First-principles data

Crystal & Space group & Case & Theory & Remark & Result \\
\hline
PbSn3Te4 & Pm-3m & - & r²SCAN + SOC & The undoped crystal's own electrons and holes change the coefficient by 10 μV/K or more up to 10¹⁹ per cm³ at 300 K, up to 10¹⁹ at 600 K and up to 10²⁰ at 900 K, and the second set's often at heavier doping and lower temperature too. Those values hang on the overlap, and on giving electrons and holes the same relaxation time. r2SCAN can close a real gap. HSE06 gives these bands no gap & Seebeck coefficient at zero doping and 300 K with 1/τ(E) ∝ DOS(E) 44 μV K⁻¹ \\
Zn$_2$IrNi$_6$ & C2/m & Mössbauer signal from 193Ir nuclei & DFT-r2SCAN & - & quadrupole splitting (QS) at the Ir site 0.74 mm/s; electric field gradient (EFG) V$_{zz}$ at iridium nuclei 4.77 ×10²¹ V/m²; η of the EFG at Ir 0.21 \\